Simulation summary

r2SCAN run on BaCo2Sb2 in Fmmm finished: calculated E_gap = 0.00 eV
RS-DDH run on TiSn2S6 in C2/m finished: calculated E_gap = 1.08 eV
HSE06 run on IrNi in Pmmn finished: calculated E_gap = 0.00 eV
HSE06 run on In3Al2GaN6 in C2/m finished: calculated E_gap = 2.59 eV
r2SCAN run on ZnAl2ZrN4 in Pm finished: calculated E_gap = 2.90 eV
MVS run on ordered Hg0.25Zn0.75S in Cm, pressure: 0.5 GPa finished: calculated E_gap = 2.37 eV
HISS run on Ba4La2AlInO2 in I4/mmm finished: calculated E_gap = 0.00 eV
PBEsol+DMFT run on BaRuIrAs2 in I-4m2 finished: calculated E_gap = 0.00 eV
HSE06 run on PbP in P-3m1 finished: calculated E_gap = 0.00 eV
HSE06 run on RbCdBiI6 in P312, at 1.5 GPa finished: calculated E_gap = 3.43 eV
WC run on Li4CuSi in P4/mmm finished: calculated E_gap = 0.00 eV
WC run on Sr2NiCuSb2 in P-6m2 finished: calculated E_gap = 0.00 eV
HISS run on Li3VSe2Te2 in Cmm2, in the unit cell of Li3NbSe2Te2 finished: calculated E_gap = 2.43 eV
HSE06 run on Nb6WPt in I4/mmm finished: calculated E_gap = 0.00 eV
r2SCANh run on zincblende GaAs in F-43m, +4.5% [001] uniaxial strain, lateral dimensions fixed finished: calculated E_gap = 0.97 eV [expt.: unstrained GaAs (zincblende, F-43m): band gap 1.43 eV]
M08-HX run on Y2S3 in C2/m, on the lattice of Sc2S3 finished: calculated E_gap = 3.97 eV [expt.: unstrained Y2S3 (monoclinic, P21/m): band gap 2.58 eV]